Computed values

[r2SCAN+rVV10 with HSE06 band edges] Pmc21 InGaN2(100) [wurtzite (11-20)]/Pbam Bi2Al4O9(100) heterostructure: valence offset (film less substrate) = 1.24 eV, conduction offset (film less substrate) = -1.03 eV
[HSE06] P-4m2 InGaAs2(001) [zincblende (100)]/I-42d ZnSnAs2(100) heterostructure, lattice match 3 (remark: not checked against measurements): valence offset (film less substrate) = -0.04 eV, conduction offset (film less substrate) = -0.12 eV
[r2SCAN+rVV10 with HSE06 band edges] P6322 SrTa4O11(10-12)/Pnma LaYO3(001) heterostructure: valence offset (film less substrate) = -0.65 eV, conduction offset (film less substrate) = -2.09 eV
[r2SCAN+rVV10 with HSE06 band edges] R3m GeTe(11-20) on Fd-3m La2Hf2O7(110): valence offset (film less substrate) = 3.04 eV, conduction offset (film less substrate) = -2.16 eV
[r2SCAN+rVV10 with HSE06 band edges] Pm-3m CsAu(110)/F-43m NdPdBi(110) heterostructure (remark: 4f levels left out): valence offset (film less substrate) = -1.59 eV, conduction offset (film less substrate) = -0.74 eV
[r2SCAN+rVV10] I-42d CuInSe2(110)/P-4m2 AlInP2(100) [zincblende (110)] heterostructure (remark: not checked against measurements): valence offset (film less substrate) = 0.58 eV, conduction offset (film less substrate) = -1.20 eV
[r2SCAN+rVV10 with HSE06 band edges] Fm-3m MnO(100)/Fm-3m RbF(100) heterostructure: valence offset (film less substrate) = 3.47 eV, conduction offset (film less substrate) = -1.26 eV
[r2SCAN+rVV10 with HSE06 band edges] Fm-3m CaO(100)/Pmc21 AlInN2(010) [wurtzite (10-10)] heterostructure: valence offset (film less substrate) = -0.73 eV, conduction offset (film less substrate) = 2.07 eV
[r2SCAN+rVV10 with HSE06 band edges] I-42d CuAlSe2(110)/F-43m BeTe(110) heterostructure: valence offset (film less substrate) = -0.50 eV
[r2SCAN+rVV10 with HSE06 band edges] Pa-3 PtP2(110)/F-43m TbNiSb(110) heterostructure (remark: 4f levels left out): valence offset (film less substrate) = -0.59 eV, conduction offset (film less substrate) = 0.72 eV
[r2SCAN+rVV10 with HSE06 band edges] Pn-3m SiC2N4(110)/Pnma Ca3SiO(100) heterostructure: valence offset (film less substrate) = -3.06 eV, conduction offset (film less substrate) = 1.95 eV
[r2SCAN+rVV10 with HSE06 band edges] P21/c Ba2Bi2O5(100)/P-3m1 HfS2(0001) heterostructure: valence offset (film less substrate) = -0.68 eV, conduction offset (film less substrate) = 0.20 eV
[r2SCAN+rVV10 with HSE06 band edges] P-3m1 TiS2(0001)/R-3 CaPdF6(01-12) heterostructure: valence offset (film less substrate) = 3.61 eV, conduction offset (film less substrate) = -0.21 eV
[r2SCAN+rVV10] F-43m InP(110)/F-43m CdS(110) heterostructure: valence offset (film less substrate) = 0.76 eV [measured: the interface of InP with CdS: valence band offset 0.77 eV (in size, (100) face, crystalline CdS on InP(100), photoemission)]
[r2SCAN+rVV10] P-4m2 AlInAs2(001) [zincblende (100)]/F-43m CuBr(100) heterostructure, lattice match 2 (remark: not checked against measurements): valence offset (film less substrate) = -0.64 eV, conduction offset (film less substrate) = -0.37 eV
[r2SCAN+rVV10 with HSE06 band edges] R-3m Ba2NF(0001)/Pnma GeSe(100) heterostructure: valence offset (film less substrate) = 0.65 eV, conduction offset (film less substrate) = 1.15 eV